Calculated properties

hydroxylated monoclinic HfO2(-111), with 2.3 terminal OH and 2.3 bridging OH per nm², Ir atom (in C10H14IrO4; bonded to 4 O, and to 2 O of the surface) of the adsorbed product of the step O-H* + Ir(acac)3 → O-Ir(acac)2* + Hacac, coverage 0.76 per nm²
functional: r2SCAN ΔSCF on r2SCAN+rVV10 geometries
remark: its lab check passed, but had no case like this; its calibration, in a metal, may not carry over; the product may have lower forms; less sure for a transition metal in a compound
core-level Ir 4f7/2 binding energy (from the vacuum level of the adsorbate-free surface, calibrated to one measured line): 67.45 eV

reaction HCOOH* → HCO* + OH* on Rh(111) precovered with 2.5 Me-amd per nm², 1.57 nm² cell, Me-amd: N,N'-dimethylacetamidinate
functional: RPBE//rev-vdW-DF2
remark: the barrier may be too high, as the path starts above the reactants' lowest state; the clean surface's value is doubtful; the clean surface's cell may differ in width
energy of the transition state less that on the clean surface, both relative to the gas: 0.28 eV

Ta2AlC (P6_3/mmc, #194), zinc in an interstitial position (Zn_i)
functional: r2SCAN
magnetic moment of Zn: 0 μB
relaxation volume: 9.8 Å³
shortest Zn-Al distance: 2.27 Å
shortest Zn-Ta distance: 2.80 Å

reaction Ir(MeCp)(cod)* → Ir(MeCp)* + cod* on Ir(211) precovered with 7.7 CO per nm², 1.82 nm² cell, cod: 1,5-cyclooctadiene
functional: optB88-vdW//rev-vdW-DF2
remark: the same calculation in rev-vdW-DF2 missed its lab check on clean surfaces' barriers; a lower path may have been missed; DFT didn't follow the whole path
activation barrier from the adsorbed reactant: 1.56 eV
energy of the transition state relative to the gas-phase reactant: 0.16 eV

Hf0.25Zr0.75O2 with the monoclinic P21/c structure, Ga acceptors on 12.5% of the cation sublattice, O-site vacancies (3.12%) providing charge compensation, zero external stress, random alloy modelled by one Zr21Hf7Ga4O62 SQS
functional: PBEsol
remark: not checked against measurements
mean optical permittivity: 5.06

bare RuAl(110), C atom (bonded to H and 2 C, and to Al of the surface) of intact adsorbed phenol, coverage 1.00 per nm²
functional: r2SCAN on r2SCAN+rVV10 geometries
Bader charge of C (ground state): -0.19 e
Bader charge of C (with the core hole, counting its charge): -1.32 e
adsorbate's gain of Bader electrons with the core hole (which overstates the charge transfer): 0.72

amorphous In-Ga oxide (In:Ga = 1:5), O atom (bonded to 3 Ga; 3.85 Å from the defect) at interstitial H (charge -1; as a hydroxyl; nearest metals Ga at 2.4 Å, In at 2.6 Å, Ga at 2.6 Å, Ga at 2.9 Å and In at 3.2 Å)
functional: r2SCAN
remark: not checked against measurements; a learned potential made the glass; metals trap two of the electrons, and in HSE06 such forms are almost never as stable as charge +1; includes a lasting rearrangement of the glass; without the cell's charged background, about 0.2 eV higher per unit of positive charge; with the core hole its sign may differ
initial-state O 1s binding-energy shift (relative to its element's mean in the defect-free film): 0.67 eV
initial-state O 1s binding-energy shift (relative to the same atom without the defect): 0.27 eV

tetragonal (P42/nmc) ZrO2 with Y on 6.25% of the cation sites and V on 6.25% of the cation sites, stress-free, one quasi-random Zr28Y2V2O64 cell
functional: LDA
remark: not checked against measurements
shortest edge of the pseudocubic cell: 5.035 Å
middle edge of the pseudocubic cell: 5.085 Å
longest edge of the pseudocubic cell: 5.089 Å

α-Al2O3, iridium in an interstitial position (Ir_i), charge +2, spin 1/2, about Ci symmetry, nucleus: Al with 6 O at 1.82 to 2.08 Å, 2.87 Å from the atom with the most spin, mean of 2 alike
functional: DD-PBE0 on HSE06 geometries
quadrupole coupling eQVzz/h of ²⁷Al: -2.43 MHz
net spin on the atom (in its Voronoi cell): -0.002 electrons

near-interfacial V_O defect containing 2 added H atoms, m-HfO2(001) on a-SiO2, in the amorphous SiO2, 2.0 Å away from interface 1
functional: HSE06
remark: one site in one model; not checked against measurements
passivation reaction energy (negative if exothermic) exchanging atoms with H2 molecules (Fermi level at mid-gap of monoclinic HfO2): -0.24 eV

the gas-phase reaction NbF5(PH3) → NbF5 + PH3
functional: a collision-limit estimate on CCSD(T)//PBE0-D3(BJ)
remark: not checked against measurements
log10 of an upper bound on the high-pressure rate constant in s⁻¹ (200 °C): 11.2
log10 of an upper bound on the high-pressure rate constant in s⁻¹ (300 °C): 12.2
log10 of an upper bound on the high-pressure rate constant in s⁻¹ (400 °C): 12.8

the gas-phase ligand exchange RuH(O)F3 + BH3 → RuH2(O)F2 + BH2F
functional: ωB97M-V//ωB97X-D3(BJ)
Eckart tunneling factor at the highest transition state (100 °C): 1
Eckart tunneling factor at the highest transition state (200 °C): 1
Eckart tunneling factor at the highest transition state (300 °C): 1
Eckart tunneling factor at the highest transition state (400 °C): 1